Simulation summary

| compound | symmetry | functional | remark | net spin moment [Bohr magnetons per atom] |
|---|---|---|---|---|
| CuCr2B2 | I-4m2 | r²SCAN | - | 0.00 |
| CaAl2SiO4(OH)4 | I41/a | r²SCAN | - | 0.00 |
| Sr$_{4}$Ru$_{3}$O$_{12}$ | R$\bar{3}$ | r²SCAN | - | 0.11 |
| double perovskite Ba2ScTaO6 | Fm-3m | PBE0 | - | 0.00 |
| Sr$_{2}$CaCd$_{2}$As$_{2}$Se$_{2}$ | R$\bar{3}$m | r2SCAN+rVV10 | - | 0.00 |
| KIr2B2 | I4/mmm | r2SCAN+rVV10 | - | 0.00 |
| Hf$_{3}$Tl$_{2}$C$_{2}$ | P$\bar{3}$m1 | r²SCAN | - | 0.00 |
| Ba$_{4}$Nb$_{3}$O$_{12}$ | P6$_{3}$mc | r²SCAN | the magnetic order is undecided | 0.05 |
| Y$_{5}$ZnSn$_{3}$ | P6$_{3}$/mcm | r²SCAN | - | 0.00 |
| LiAlW2N4 | Pnnm | r²SCAN | - | 0.00 |
| LiLa$_{4}$AlO$_{8}$ | Cmmm | r²SCAN | - | 0.00 |
| PbLa7GaAl7O24 | P1 | HSEsol | - | 0.00 |
| HgBeO$_{2}$ | I$\bar{4}$2d | r2SCAN+rVV10 | - | 0.00 |
| Bi$_{3}$TaO$_{7}$ | C222$_{1}$ | HSE | - | 0.00 |
| Ca$_{2}$ScO$_{3}$ | Immm | r²SCAN | - | 0.00 |
| ordered GeSe$_{0.5}$S$_{0.5}$ | P2$_{1}$/m | optB86b-vdW | - | 0.00 |